Computed values

Task: estimate the r2SCAN+rVV10 result for Cs₂MgSnS₄ (space group C2).
Answer: theoretical density 3.41 g/cm^3, decomposition energy (negative if stable) 31 meV atom⁻¹ and cohesive energy of the solid 3.66 eV atom⁻¹

In the lab, HfTiO4 (Pbcn) shows a density of 7.21 g/cm³.
Q: What does DFT-r2SCAN give for HfTiO4 (space group P2/c)?
A: The theoretical density is 7.26 g/cm^3, the decomposition energy (negative if stable) is 19 meV atom⁻¹ and the cohesive energy of the solid is 7.28 eV atom⁻¹.

Task: estimate the DFT-PBE result for YCoBH (space group P4/nmm).
Answer: theoretical density 5.64 g/cm^3, decomposition energy (negative if stable) -1 meV atom⁻¹, cohesive energy of the solid 5.06 eV atom⁻¹ and DOS at the Fermi level 0.29 per eV per atom

Q: What does r2SCAN+U give for CuNi2O3 (space group C2/m)?
A: The theoretical density is 6.70 g/cm^3 and the decomposition energy (negative if stable) is 27 meV atom⁻¹.